DFT results

| Crystal | Case | Functional | Remark | ε(+4/+3) − E_VBM of bixbyite In₂O₃ [eV] |
|---|---|---|---|---|
| C_O-H complex near the amorphous Al₂O₃/bixbyite In₂O₃(001) interface | d_int = 0.4 Å (in a-Al₂O₃, from interface #1) | HSE06 hybrid DFT | one site in one model; a metastable level; the defect moves or rebonds away from this site; includes a wider rearrangement of the stack; this method missed its lab check | 1.88 |